Calculated properties

GeSi7 (space group No. 38), uniaxial strain ε = +0.5% along [001]; GFN1-xTB (tight binding); calculated minimum direct band gap: 0.429 eV
AlB2N3 (space group No. 8), at p = 3 GPa; GW (G0W0@PBE); calculated minimum direct band gap: 4.933 eV
WMoSe4, sheet; revTPSS; calculated minimum direct band gap: 1.611 eV
K2PtC2 (space group P-3m1); DFT-PBEsol; calculated minimum direct band gap: 0.909 eV